Calculated properties

| Formula | Symmetry | System | Functional | Remark | Density of states within about 0.2 eV of the Fermi level [states/eV per atom] |
|---|---|---|---|---|---|
| tetragonal BaCuGa3 | I4mm, #107 | (100) face, slab thickness = 8.8 Å | r2SCAN+D3(BJ)-ATM | doubtful | 0.566 |
| Sc4WRu5 | P4/mmm | (101) surface, 12.3 Å film | r²SCAN | - | 0.639 |